{"compound": "Sn4CoSc", "space_group": "Fmmm, no. 69", "system": "neutral missing tin atom (V_Sn) (site 1 of 2), 24-atom cell, chemical potentials of the pure elements", "method": "HSE", "remark": "doubtful: it includes the strain energy of another functional's geometry", "formation enthalpy [eV]": 1.09}
{"compound": "Sc6NbO12", "space_group": "R-3", "system": "neutral Sc vacancy, 38-atom cell, from the pure elements", "method": "r²SCAN", "formation enthalpy [eV]": 12.54}
{"compound": "Mo4TaTi", "space_group": "Cmmm, no. 65", "system": "neutral missing molybdenum atom (V_Mo) (site 2 of 2), 36-atom cell, chemical potentials of the pure elements", "method": "r2SCAN+SOC", "remark": "doubtful: it includes the strain energy of another functional's geometry", "formation enthalpy [eV]": 3.83}
{"compound": "Co12MoNb2Ta", "space_group": "I4mm, no. 107", "system": "neutral molybdenum antisite on the niobium site (Mo_Nb) (site 1 of 2), 32-atom cell, chemical potentials of the pure elements", "method": "LDA", "remark": "doubtful: it includes the strain energy of another functional's geometry", "formation enthalpy [eV]": 0.66}
{"compound": "Al4GeSiO10", "space_group": "Amm2, no. 38", "system": "neutral missing oxygen atom (V_O) (site 1 of 6), 48-atom cell, chemical potentials of the pure elements", "method": "HSE", "formation enthalpy [eV]": 6.10}
{"compound": "ZnCoRhTa", "space_group": "I-4m2, no. 119", "system": "neutral missing tantalum atom (V_Ta), 32-atom cell, chemical potentials of the pure elements", "method": "r²SCAN", "formation enthalpy [eV]": 3.44}
{"compound": "Fe2Pt4Ni3", "space_group": "C2/m", "system": "neutral Fe-on-Ni antisite (next to 4 Fe and 8 Pt), 36-atom cell, from the pure elements", "method": "GGA-PBEsol", "formation enthalpy [eV]": -0.01}
{"compound": "Zn2ScSbO6", "space_group": "R3, no. 146", "system": "neutral missing zinc atom (V_Zn) (site 2 of 2), 40-atom cell, chemical potentials of the pure elements", "method": "MACE-MPA-0 (machine-learned potential)", "formation enthalpy [eV]": 4.27}
{"compound": "Zn4Pd5Ta", "space_group": "P4/mmm, no. 123", "system": "neutral missing tantalum atom (V_Ta), 40-atom cell, chemical potentials of the pure elements", "method": "r2SCAN+D3(BJ)", "formation enthalpy [eV]": 2.07}
{"compound": "Zn3MgSi2O8", "space_group": "Imm2, no. 44", "system": "neutral missing oxygen atom (V_O) (next to 1 Mg, 1 Si and 2 Zn), 28-atom cell, chemical potentials of the pure elements", "method": "r²SCAN", "formation enthalpy [eV]": 5.63}
{"compound": "Al4In4P5Sb3", "space_group": "Pm, no. 6", "system": "neutral missing aluminum atom (V_Al) (site 1 of 4), 64-atom cell, chemical potentials of the pure elements", "method": "AM05", "remark": "doubtful: it includes the strain energy of another functional's geometry", "formation enthalpy [eV]": 2.77}
{"compound": "Al4Ga2PdY", "space_group": "P4/mmm, no. 123", "system": "neutral yttrium interstitial (Y_i), 32-atom cell, chemical potentials of the pure elements", "method": "optB88-vdW", "remark": "doubtful: it includes the strain energy of another functional's geometry", "formation enthalpy [eV]": 2.82}
{"compound": "MoTiSiC3", "space_group": "P3m1, no. 156", "system": "neutral missing titanium atom (V_Ti) (site 2 of 2), 48-atom cell, chemical potentials of the pure elements", "method": "r2SCAN+SOC", "remark": "doubtful: it includes the strain energy of another functional's geometry", "formation enthalpy [eV]": 5.37}
{"compound": "Sr2ScO3Cl", "space_group": "P4/nmm", "system": "neutral Cl vacancy, 28-atom cell, from the pure elements", "method": "r²SCAN", "formation enthalpy [eV]": 4.87}
{"compound": "Hg4SeTe3", "space_group": "Pmn21", "system": "neutral H interstitial, 32-atom cell, from the pure elements", "method": "LDA", "remark": "doubtful: it includes the strain energy of another functional's geometry", "formation enthalpy [eV]": 0.89}
{"compound": "Zr2ScMg", "space_group": "Pmm2, no. 25", "system": "neutral missing zirconium atom (V_Zr) (next to 2 Mg, 4 Sc and 6 Zr), 32-atom cell, chemical potentials of the pure elements", "method": "HSE", "remark": "doubtful: it includes the strain energy of another functional's geometry", "formation enthalpy [eV]": 2.57}